Simulation summary

CH3C(CH2)NCHC* -> CH2C(CH2)NCHC* + H* on δ-Ni2Si(100) with Ni termination, in the b < a < c setting | optB88-vdW//rev-vdW-DF2 (remark: not checked against measurements; the surface itself rearranges) | reaction energy relative to isolated adsorbed species, without coadsorbate interactions 0.41 eV
adsorbed SF6 on the hydroxylated (-111) surface of monoclinic ZrO2, with 4.5 bridging OH groups per nm², associative (non-dissociative) adsorption at 0.75 nm⁻² | rev-vdW-DF2//r2SCAN+rVV10 (remark: not checked against measurements) | adsorption energy, defined as E(adsorbate/surface) − E(surface) − E(free adsorbate) -0.28 eV
4H-silicon carbide, nitrogen–vacancy complex (N_{C}–Vac_{Si}), charge-state-specific ground-state geometry | HSE06 (remark: its two charges lie on unlike sites or axes; not checked against measurements) | (−/0) level relative to the valence band maximum 1.49 eV | dε(0/-1)/dP, referenced to the VBM -3 meV/GPa | linear pressure coefficient of E_CBM − ε(0/-1) 6 meV/GPa
polar orthorhombic (Pca21) HfO2 with Y on 12.5% of the cation sites and Nb on 12.5% of the cation sites, stress-free, one quasi-random Hf24Y4Nb4O64 cell | HSE06 | mean static relative permittivity at constant strain 24.1 | static dielectric constant along the long a axis at fixed strain 20.5 | static relative permittivity ε_r along the b axis at constant strain 26.2 | static dielectric constant along the polar c axis at fixed strain 25.8
TaCl5 on N-terminated ε-TaN(10-11) | optB88-vdW//rev-vdW-DF2 (remark: the same calculation in rev-vdW-DF2 missed its lab check on binding energies) | Gibbs adsorption energy within the harmonic approximation at 200 °C and 10 Pa -2.86 eV | Gibbs adsorption energy within the harmonic approximation at 300 °C and 10 Pa -2.59 eV | Gibbs adsorption energy within the harmonic approximation at 400 °C and 10 Pa -2.32 eV
CH2CH(CH2)O* + O* -> CH2CH(CH)O* + OH* on Mo (321) | harmonic transition-state theory on RPBE//rev-vdW-DF2 | log10 of the forward rate constant in site⁻¹ s⁻¹ at 200 °C and unit coverages -9.0 | log10 of the forward rate constant in site⁻¹ s⁻¹ at 300 °C and unit coverages -5.2 | log10 of the forward rate constant in site⁻¹ s⁻¹ at 400 °C and unit coverages -2.5 | 300 °C reverse rate constant per site at unit coverages, log10(k/s⁻¹) 1.6
gaseous SiMeF2, name: difluoro(methyl)silicon | ωB97X-D3(BJ) | interatomic distance d(Si-C) 1.864 Å | Si–F distance (center to ligand) 1.604 Å | C–Si–F angle 109 ° | θ_F-Si-F 106 °
oxygen vacancy in amorphous indium–gallium oxide (In:Ga atomic ratio 3:1), independent structural model 4 with 180 atoms | HSE06 (relaxed in HSE06) (remark: a learned potential made the glass; not checked against measurements; the highest saddle's energy is only estimated; corrected for the glass's own relaxation; a lower path may be missing) | activation energy for long-range migration out of the deepest trap site, charge +2 1.09 eV
Cl substituting for W at the coincidence interface of tetragonal WSi2(110) with Ti-terminated TiN(111), substituting on the most open W site, one solute atom per 0.71 nm², matched at 4:9 surface cells, rotated by 0.2°, TiN strained by 1.2% and 0.4% | r²SCAN (remark: not checked against measurements; an idealized interface, with no sites tried inside the TiN) | impurity segregation energy with respect to a substitutional lattice site in bulk WSi2 (negative if bound) -3.44 eV
titanium disilicide (space group Fddd, orthorhombic), C54, lattice parameters b < a < c, under purely uniaxial tensile stress in the [011] direction | PBEsol (remark: past the first instability in r2SCAN) | true stress σ at a tensile strain of 12.5% 26.0 GPa | true stress σ at a tensile strain of 15% 27.5 GPa | true stress σ at a tensile strain of 17.5% 28.3 GPa | true stress σ at a tensile strain of 20% 27.6 GPa
gas-phase dissociative electron attachment e⁻ + AcOMe → CH3OCO⁻ + CH3, parent molecule: methyl acetate | CCSD(T)//ωB97X-D3(BJ) (remark: not checked against measurements) | 0 K thermochemical limit for the reaction 2.66 eV
an adlayer of PhEt on Ru(10-11), 1.59 nm² cell, PhEt: ethylbenzene | optB88-vdW//rev-vdW-DF2 (remark: not checked against measurements; at best metastable in rev-vdW-DF2; a forced packing, past saturation) | adsorption energy per adsorbate averaged over the adlayer, 3.2 per square nanometre, negative if bound -1.29 eV
Ge in place of one Ni atom 4.3 Å below the Al-terminated NiAl(100) surface | r2SCAN+rVV10 on rescaled rev-vdW-DF2 geometries (remark: the same calculation in rev-vdW-DF2 missed its lab check on pure metals; the clean slab may be magnetic; run without spin, though it may be magnetic) | Ge_Ni defect formation energy (μ_Ge from solid Ge, μ_Ni from ferromagnetic bulk Ni) 2.71 eV
dissociation step *CH2CHCHCHCHCHCC → *CHCHCHCC + *CH2CHCH on the (111) facet of Cu | optB88-vdW//rev-vdW-DF2 (remark: the same calculation in rev-vdW-DF2 missed its lab check) | E_a from the adsorbed reactant 1.80 eV
rock salt GaN with Li on 4.17% of the cation sites and Zr on 8.33% of the cation sites, stress-free, one quasi-random Ga42Zr4Li2N48 cell | r2SCAN+rVV10 | mean Bader charge on Ga atoms 1.74 e | mean Bader charge on Li atoms 0.89 e | mean Bader charge on Zr atoms 2.40 e | mean Bader charge on N atoms -1.76 e
one Re atom on free-standing monolayer 1H-WSe2 with one W vacancy | RPBE on r2SCAN+rVV10 geometries (remark: the same calculation in r2SCAN+rVV10 missed its lab check; a second code binds it more weakly) | binding energy at the most stable site, relative to the free atom (positive = bound) 10.62 eV